First-principles data

Calculations on Al substituting for Mo in γ-MoC in P-6m2 (1 in 18) with DFT-HSE06 yield a substitution energy of 3.16 eV.
With TM, we obtain for Ba₂RuInO₆ in Fm3̄m, No. 225 (remark: not the ground state) a max. atomic spin moment ms of 1.922 μB.
Calculations on a neutral vacancy on the Cs sublattice (6-fold site) in Cs₄Fe₂O₅ in C2/c, No. 15 (44-atom supercell) with MS-PBEl (remark: not the ground state) yield a net magnetic moment of the simulation cell (spin only) of 37 μB and a max. atomic spin moment ms of 3.901 μB.
With DFT-PBEsol, we obtain for a neutral vacancy on the Pd sublattice (site 1 of 4) in Pd₇Cu₃ in C2/m, No. 12 (in the palladium-rich limit, using a cell of 30 atoms) a defect formation enthalpy ΔHf of 1.44 eV.
Calculations on elemental silicon (Si) in P2₁/m, No. 11 with DFT-HSE06 yield a shortest distance between non-H atoms of 2.281 Å.
Calculations on GdFe₂B₂ in I4/mmm, No. 139 with DFT-HSE06 yield a density of electronic states g(E) within roughly 0.2 eV on either side of the Fermi level of 0.313 states/eV per atom, a DOS spin polarization near EF of -28.17 % and a max. atomic spin moment ms of 7.088 μB.
Calculations on the (010) Sc₆ZnAl₅ surface in Cmmm, No. 65 (21.2 Å slab) with DFT-PBEsol yield a density of electronic states g(E) within roughly 0.2 eV on either side of the Fermi level of 0.520 states/eV per atom.
With DFT-r2SCAN, we obtain for Ba₆SrCa₅Mg₄ in C2/m, No. 12 a cell volume per atom of 45.9 Å³/atom.
With EV93, we obtain for the (100) Cd₃Zn₃S₄Se₂ surface in C2, No. 5 (6.0 Å slab) an E_vac − E_CBM of 3.29 eV.
With r²SCAN-L, we obtain for the (110) fluorite protactinium(IV) oxide surface (7.6 Å slab) (remark: doubtful: it includes the strain energy of another functional's geometry) a surface energy γ of 1.44 J/m2.
With DFT-HSE06, we obtain for Cl substituting for O (site 1 of 2) in LiBC2O4F2 in Cmcm (1 in 16) a theoretical width of the largest electronic gap close to EF of 3.063 eV, a theoretical electronic gap between occupied and empty levels of 2.306 eV, a net magnetic moment of the simulation cell (spin only) of 1 μB and a max. atomic spin moment ms of 0.195 μB.
With r²SCAN+SOC, we obtain for a neutral vacancy on the Zn sublattice (site 2 of 2) in Hf₄CuZn₃ in P4/mmm, No. 123 (pure-element reservoirs, 32-atom supercell) (remark: doubtful: it includes the strain energy of another functional's geometry) a defect formation enthalpy ΔHf of 1.92 eV.
Calculations on neutral B on the Ni site in Hf₃Rh₃Ni₂B in P6̄2m, No. 189 (27-atom supercell) with DFT-HSE06 yield a density of electronic states g(E) within roughly 0.4 eV on either side of the Fermi level of 0.249 states/eV per atom.
With BEEF-vdW, we obtain for Ag3CuCo2Sn2 in R-3m (remark: doubtful) a DOS spin polarization near EF of -23.56 % and a max. atomic spin moment ms of 0.366 μB.
Calculations on PtZn₃ in I4/mmm, No. 139 with r²SCAN+SOC (remark: doubtful: it includes the strain energy of another functional's geometry) yield an E_f of -0.42 eV per atom.
With DFT-PBEsol, we obtain for the (11-20) surface of K4NaAt5 in R-3m (7.5 Å film) a surface energy γ of 0.19 J/m2.